{"compound": "Au2 Sn1", "space_group": "I4/mmm", "system": "(101) facet, 17.0 Å thick", "method": "r2SCAN", "average distance from each atom to its closest neighbor [angstrom]": 2.787, "extent of the slab's atomic coordinates along the surface normal [angstrom]": 15.61, "minimum atomic pair distance r_min [angstrom]": 2.745}
{"compound": "WIr", "system": "(110) film, about 8 Å thick ({100} on the underlying cubic axes), with Ni for the outermost Ir", "method": "PBEsol", "average distance from each atom to its closest neighbor [angstrom]": 2.557, "thickness between the outermost atoms [angstrom]": 5.449, "substituent–host nearest-neighbor distance in the film [angstrom]": 2.547}
{"compound": "F1 O4 Rb3", "space_group": "I4/mmm", "system": "(110) facet, 11.4 Å thick", "method": "r2SCAN", "average distance from each atom to its closest neighbor [angstrom]": 2.020, "extent of the slab's atomic coordinates along the surface normal [angstrom]": 8.633, "minimum atomic pair distance r_min [angstrom]": 1.324}
{"compound": "Zr6RuIn", "space_group": "R-3", "system": "(10-10) surface, 11.7 Å film", "method": "r2SCAN", "average distance from each atom to its closest neighbor [angstrom]": 2.746, "extent of the slab's atomic coordinates along the surface normal [angstrom]": 10.48, "minimum atomic pair distance r_min [angstrom]": 2.515}